First-principles data

* monoclinic RbAgF5 in C2/m, monoclinic: DFT-r2SCAN lowest optical-branch frequency at the BZ center (negative for an imaginary mode) 79.25 cm^-1
* rhombohedral CdAlAsSe in R3m, rhombohedral, (0001) biaxial strain, ε = -3%: DFT-r2SCAN cell volume per atom 24.4 Å3/atom
* tetragonal BaRh2AsP in I4mm, tetragonal: DFT-PBEsol electron-phonon resistivity at 300 K 35.8 uOhm cm
* trigonal Be4Zn2S3Se3 in P3m1, trigonal: DFT-r2SCAN cell volume per atom 17.6 Å3/atom
* rhombohedral Ga3AlN3Sb in R3m, rhombohedral: HISS (remark: doubtful) near-Fermi-level density of states (DOS, window half-width ≈ 0.2 eV) 0.102 states/eV per atom
* cubic Ti4Pt4SnSi3 in P-43m, cubic: PET-OMAD-S (machine-learned potential) bulk modulus B 163 GPa
* hexagonal Y3TiB8 in P6/mmm, hexagonal: DFT-PBEsol ΔEf -0.68 eV per atom
* tetragonal Cu2HgPbS4 in I-42m, tetragonal, P = 1 GPa: DFT-PBEsol cell volume per atom 21.3 Å3/atom
* orthorhombic TaW2Cr in Imm2, orthorhombic: DFT-PBEsol lowest optical-branch frequency at the BZ center (negative for an imaginary mode) 154.0 cm^-1
* hexagonal plutonium trichloride in P6_3/m, hexagonal: DFT-r2SCAN magnetization M 1.25 Bohr magnetons per atom
* monoclinic aluminium selenide in Cc, monoclinic: DFT-PBEsol lowest optical-branch frequency at the BZ center (negative for an imaginary mode) 47.78 cm^-1, mean clamped-ion dielectric constant 6.336, long-wavelength index of refraction (isotropic average) 2.517
* monoclinic Sr2CdO2Br2 in C2/m, monoclinic: DFT (LDA) ΔEf -2.36 eV per atom
* MoNi in Pmma, on the lattice of MoPt: DFT-PBEsol near-Fermi-level density of states (DOS, window half-width ≈ 0.2 eV) 1.073 states/eV per atom, average Fermi velocity 2.750 10⁵ m/s
* orthorhombic Mg4STeSe2 in Amm2, orthorhombic: HISS bulk modulus B 49 GPa
* MnCo2Ga3 in P4/mmm, -3.6% biaxial strain in the (110) plane, other dimensions held: DFT-r2SCAN average nearest-neighbour interatomic distance 2.416 Å, d_min(Mn–first shell) 2.538 Å, longest Mn–neighbour distance in the first coordination sphere 2.739 Å
* tetragonal CaCu2Zn2 in I4/mmm, tetragonal: DFT-r2SCAN lowest optical-branch frequency at the BZ center (negative for an imaginary mode) 97.06 cm^-1
* triclinic CdHgC4N4Se3S in P1, triclinic: GW (G₀W₀@HSE06) computed E_gap 4.48 eV
* Ruddlesden-Popper Sr3Fe2O6, shear strain of +4.5% between the [001] and [110] directions: PET-OMat-S (machine-learned potential) (remark: not the ground state) strain energy Es 4.791 meV/atom, τ 2.382 GPa
* monoclinic Au2N2C2SO in Pm, monoclinic, cell parameters taken from Ag2N2C2SO: DD-r²SCANH computed lowest direct bandgap 3.990 eV
* hexagonal CuAg3 in P-6m2, hexagonal: DFT-PBEsol C33 202.9 GPa, C44 33.13 GPa, unscreened plasma energy averaged over polarisation directions 8.712 eV, in-plane Drude plasma frequency 8.735 eV, ħω_p,c 8.665 eV, bulk resistivity × MFP, directional mean 8.111 10⁻¹⁶ Ω m²
* tetragonal SrAgGaGe2 in I-4m2, tetragonal: DFT-r2SCAN ρλ along the c-axis 34.97 10⁻¹⁶ Ω m²
* cubic Rb4H3I in Pm-3m, cubic: PET-OMAD-S (machine-learned potential) (remark: doubtful: the cell and its end members may not have kept one structure) alloy formation enthalpy from the Fm-3m parent compounds RbI and RbH 103.0 meV/atom
* rhombohedral LaCuGa2 in R-3m, rhombohedral: DFT-PBEsol C13 50.45 GPa, C33 117.0 GPa, C44 53.15 GPa, ν (Hill average) 0.264, vL (polycrystal) 4.490 km s⁻¹, aggregate shear-wave velocity VS 2.542 km s⁻¹
* trigonal Cs3NaMoWO8 in P3m1, trigonal: LC-ωPBE shear modulus (VRH average) 9.88 GPa, aggregate Young's modulus Y (VRH) 25.96 GPa, highest zone-center phonon frequency of the computed cell 990.2 cm^-1, alloy formation enthalpy from the P-3m1 parent compounds Cs3NaMo2O8 and Cs3NaW2O8 0.044 meV/atom, ν (Hill average) 0.313, vL (polycrystal) 2.781 km s⁻¹